Simulation summary

With PBEsol on rescaled r2SCAN geometries, we obtain for a Br(i) center in WN (tungsten mononitride) (Pm-3m) (Br pushes one N aside and takes its lattice position, Br2 atmosphere at 1 bar, barring compound formation) (remark: not checked against measurements; the lowest interstitial has a host atom off its site, which may take a high barrier to reach; in the undisturbed crystal it would dissolve less, bind to vacancies much more strongly and perhaps move faster; the small cell strains the interstitial, raising its energy) a log10 of the bromine solubility (atoms per host atom) at 100 °C of -70.1, a log10 of the bromine solubility (atoms per host atom) at 400 °C of -40.7 and a log10 of the bromine solubility (atoms per host atom) at 800 °C of -27.0.
Calculations on a Br(i) center in TaN (tantalum nitride) (P-62m) (Br on the N site with the host atom pushed off it, p(HBr) = p(H2) = 1 bar, assuming no compound formation) with PBEsol on rescaled r2SCAN geometries (remark: not checked against measurements; the small cell strains the interstitial, raising its energy) yield a log10 of the bromine solubility (atoms per host atom) at 100 °C of -130.0, a log10 of the bromine solubility (atoms per host atom) at 400 °C of -74.7 and a log10 of the bromine solubility (atoms per host atom) at 800 °C of -48.9.
Calculations on a Br(i) center in Ni3Al (trinickel aluminide) (Pm-3m) (at 1 bar Br2, assuming no compound formation) with r2SCAN+rVV10 on rescaled r2SCAN geometries (remark: not checked against measurements; run without spin, though r2SCAN would give the crystal moments; the small cell strains the interstitial, raising its energy) yield a log10 of the bromine solubility (atoms per host atom) at 100 °C of -82.6, a log10 of the bromine solubility (atoms per host atom) at 400 °C of -48.0 and a log10 of the bromine solubility (atoms per host atom) at 800 °C of -32.0.